First-principles data

Calculations on La2FeCoSi2 (No. 115) with DFT (LDA) (remark: doubtful: it includes the strain energy of another functional's geometry) yield an E_form of -0.63 eV atom⁻¹.

With PET-OMat-S (machine-learned potential), we obtain for Cs2CuAsBr6 (No. 123) (P = 3 GPa) a volume of 29.2 Å³ per atom.